Simulation summary

crystal; symmetry; case; theory; result
HfZr3C2N2; No. 25; Mo_Zr center (site 3 of 3), 1 out of 12; r2SCAN+SOC; density of states within about 0.4 eV of the Fermi energy 0.253 states/eV per atom
Sc6RuIr4; No. 71; -; r2SCAN+SOC; "density of states within about 0.4 eV of the Fermi energy 0.433 states/eV per atom; enthalpy of mixing ΔH_mix from the Immm end members Sc6Ir5 and Sc6Ru5 -10.28 meV per atom"
bcc Au; -; Co_Au center, 3.12% Co substitution; r²SCAN; "density of states within about 0.4 eV of the Fermi energy 0.278 states/eV per atom; spin polarization P close to the Fermi level -3.60 %; cell spin magnetic moment 2.023 μB; maximum local spin moment 2.108 μB"
Ni2CuAl4; Cm; -; DFT-LDA; density of states within about 0.4 eV of the Fermi energy 0.420 states/eV per atom